At the optB88-vdW level, PdFe₈ in I4/mmm shows an electronic DOS in a window of about ±0.2 eV centered on the Fermi energy of 0.845 states/eV per atom, a spin polarisation near the Fermi level of -14.49 % and a maximum atom-resolved spin moment of 2.592 μ_B.

According to optPBE-vdW, 3R-tantalum disulfide has an electronic DOS in a window of about ±0.2 eV centered on the Fermi energy of 0.817 states/eV per atom and a mean carrier speed at the Fermi energy of 2.460 10⁵ m/s.

According to HSEsol, ZnNi₂In in Pmm2 (on the lattice of ZnPt2In) has an electronic DOS in a window of about ±0.2 eV centered on the Fermi energy of 0.362 states/eV per atom and a mean carrier speed at the Fermi energy of 8.062 10⁵ m/s.

According to HISS+SOC, hcp Au in P63/mmc (started as hcp) has an electronic DOS in a window of about ±0.2 eV centered on the Fermi energy of 0.261 states/eV per atom and a mean carrier speed at the Fermi energy of 14.76 10⁵ m/s.

According to r2SCAN meta-GGA, AuGe₂SiP₄ in Fmm2 (remark: doubtful: the cell's symmetry or starting geometry may have kept it from a lower structure) has an electronic DOS in a window of about ±0.2 eV centered on the Fermi energy of 0.309 states/eV per atom.

At the WC level, La2CdSi in Fm-3m shows an electronic DOS in a window of about ±0.2 eV centered on the Fermi energy of 0.755 states/eV per atom and a mean carrier speed at the Fermi energy of 3.374 10⁵ m/s.

At the GW (G0W0 from PBE) level, PtMn in Pm-3m (on the lattice of NiMn) shows an electronic DOS in a window of about ±0.2 eV centered on the Fermi energy of 0.574 states/eV per atom and a spin polarisation near the Fermi level of -22.98 %.

At the MS-B86bl level, TiMo₃CN in Imm2 shows an electronic DOS in a window of about ±0.2 eV centered on the Fermi energy of 0.477 states/eV per atom.

At the LDA (VWN) level, La2NiGa in R3m shows an electronic DOS in a window of about ±0.2 eV centered on the Fermi energy of 1.040 states/eV per atom and a mean carrier speed at the Fermi energy of 2.348 10⁵ m/s.

According to HSE06 hybrid DFT, PbZnSnTe₃ in Imm2 has an electronic DOS in a window of about ±0.2 eV centered on the Fermi energy of 0.079 states/eV per atom.

According to DFT-LDA, CaCd5P4 in P-3m1 (on the lattice of CaMg5P4) has an electronic DOS in a window of about ±0.2 eV centered on the Fermi energy of 0.105 states/eV per atom.

At the r2SCAN+D3(BJ)-ATM level, Ta₂NbMo₃C₃ in P3m1 shows an electronic DOS in a window of about ±0.2 eV centered on the Fermi energy of 0.344 states/eV per atom.

According to MS0, ZrPtIn in P6₃/mmc has an electronic DOS in a window of about ±0.2 eV centered on the Fermi energy of 0.434 states/eV per atom.

According to LDA (VWN), vanadium disulfide in R-3m (+0.8% biaxial strain in the (0001) plane) has an electronic DOS in a window of about ±0.2 eV centered on the Fermi energy of 0.769 states/eV per atom, a mean carrier speed at the Fermi energy of 2.885 10⁵ m/s and a maximum atom-resolved spin moment of 0.000 μ_B.

At the r2SCAN meta-GGA level, molybdenum monocarbide in Cmcm (on the lattice of MoB) shows an electronic DOS in a window of about ±0.2 eV centered on the Fermi energy of 0.448 states/eV per atom and a mean carrier speed at the Fermi energy of 5.604 10⁵ m/s.

According to DFT (PBEsol), YScSi in P4/nmm has an electronic DOS in a window of about ±0.2 eV centered on the Fermi energy of 1.224 states/eV per atom, a Voigt–Reuss–Hill shear modulus of 51.92 GPa, a VRH-averaged elastic modulus E of 128.2 GPa, an elastic stiffness constant C11 of 124.4 GPa, an elastic stiffness constant C12 of 62.38 GPa and an elastic stiffness constant C13 of 42.43 GPa.

According to DFT (PBEsol), Hf₂TiAlC₄ in Pmmm has an electronic DOS in a window of about ±0.2 eV centered on the Fermi energy of 0.323 states/eV per atom, a Voigt–Reuss–Hill shear modulus of 147.6 GPa, a VRH-averaged elastic modulus E of 365.0 GPa, an isotropic Poisson ratio (VRH) of 0.237, a longitudinal sound speed in the polycrystalline material of 6.936 km/s and a transverse elastic wave velocity in the polycrystal of 4.073 km/s.

According to WC, LaScCu2 in P4/mmm has an electronic DOS in a window of about ±0.2 eV centered on the Fermi energy of 0.876 states/eV per atom, a mean carrier speed at the Fermi energy of 3.915 10⁵ m/s, an unscreened plasma energy averaged over polarisation directions of 4.823 eV, a Drude ħω_p (ab-plane component) of 5.140 eV, a ħω_p,c of 4.117 eV and a direction-averaged ρλ of 9.860 10⁻¹⁶ Ω m².

According to r2SCAN+D3(BJ)+SOC, GaAl3N2Sb2 in Cmm2 has an electronic DOS in a window of about ±0.2 eV centered on the Fermi energy of 0.210 states/eV per atom.

At the r2SCAN meta-GGA level, Mg₂NiAg in Fm-3m shows an electronic DOS in a window of about ±0.2 eV centered on the Fermi energy of 0.422 states/eV per atom, a mean carrier speed at the Fermi energy of 8.135 10⁵ m/s, an unscreened plasma energy averaged over polarisation directions of 7.075 eV and a direction-averaged ρλ of 8.625 10⁻¹⁶ Ω m².

At the DFT (PBEsol) level, CrZrWN₃ in P3m1 shows an electronic DOS in a window of about ±0.2 eV centered on the Fermi energy of 0.446 states/eV per atom, a Voigt–Reuss–Hill shear modulus of 170.3 GPa, a VRH-averaged elastic modulus E of 433.6 GPa, an elastic stiffness constant C11 of 576.4 GPa, an elastic stiffness constant C12 of 174.9 GPa and an elastic stiffness constant C13 of 170.0 GPa.

According to r2SCAN+rVV10, ReSeTe in P3m1 has an electronic DOS in a window of about ±0.2 eV centered on the Fermi energy of 0.680 states/eV per atom and a mean carrier speed at the Fermi energy of 3.821 10⁵ m/s.

According to DFT (PBEsol), SrCa₂LaNi in P4/mmm (-0.75% biaxial strain in the (100) plane) has an electronic DOS in a window of about ±0.2 eV centered on the Fermi energy of 0.784 states/eV per atom, an energy difference ΔE with respect to the unstrained lattice of 0.785 meV/atom and a mean biaxial stress (tension positive) of -0.504 GPa.

At the DFT (PBEsol) level, BaRh₂GeAs in I4mm shows an electronic DOS in a window of about ±0.2 eV centered on the Fermi energy of 0.458 states/eV per atom, a Voigt–Reuss–Hill shear modulus of 43.57 GPa, a VRH-averaged elastic modulus E of 110.5 GPa, an elastic stiffness constant C11 of 159.1 GPa, an elastic stiffness constant C12 of 65.37 GPa and an elastic stiffness constant C13 of 55.09 GPa.

At the MGGAC level, WCr₂ in Fd-3m shows an electronic DOS in a window of about ±0.2 eV centered on the Fermi energy of 1.288 states/eV per atom.

According to HSE06 hybrid DFT, Pd₃In in Pmmn has an electronic DOS in a window of about ±0.2 eV centered on the Fermi energy of 0.274 states/eV per atom, a Voigt–Reuss–Hill shear modulus of 39.14 GPa, a VRH-averaged elastic modulus E of 108.2 GPa, an isotropic Poisson ratio (VRH) of 0.382, a longitudinal sound speed in the polycrystalline material of 4.275 km/s and a transverse elastic wave velocity in the polycrystal of 1.866 km/s.

According to HSE06 hybrid DFT, HfZrCN in Pmm2 has an electronic DOS in a window of about ±0.2 eV centered on the Fermi energy of 0.297 states/eV per atom.

At the LDA (VWN) level, Heusler MgSnNi₂ shows an electronic DOS in a window of about ±0.2 eV centered on the Fermi energy of 0.495 states/eV per atom and a mean carrier speed at the Fermi energy of 6.556 10⁵ m/s.

According to r2SCAN meta-GGA, HfNbMo₂N₄ in P2/m has an electronic DOS in a window of about ±0.2 eV centered on the Fermi energy of 0.409 states/eV per atom.

According to HISS, Mo₂CuNi in Pmm2 (on the lattice of Mo2IrNi) has an electronic DOS in a window of about ±0.2 eV centered on the Fermi energy of 0.438 states/eV per atom and a mean carrier speed at the Fermi energy of 4.925 10⁵ m/s.

According to DFT (PBEsol), Si₅C₃Ge₂ in I-4m2 (-0.8% biaxial strain in the (001) plane) has an electronic DOS in a window of about ±0.2 eV centered on the Fermi energy of 0.185 states/eV per atom and a mean biaxial stress (tension positive) of -1.536 GPa.

According to r2SCAN meta-GGA, cubic perovskite strontium ferrate(IV) in Pm-3m (-3% biaxial strain in the (110) plane) has an electronic DOS in a window of about ±0.2 eV centered on the Fermi energy of 0.180 states/eV per atom, a spin polarisation near the Fermi level of -9.83 %, a maximum atom-resolved spin moment of 3.086 μ_B, an energy difference ΔE with respect to the unstrained lattice of 22.59 meV/atom and a mean biaxial stress (tension positive) of -11.33 GPa. Measurements on unstrained SrFeO3 (cubic perovskite, Pm-3m) find an ordered moment of 2.7 μB (for Fe, 77 K, stoichiometric, helical order).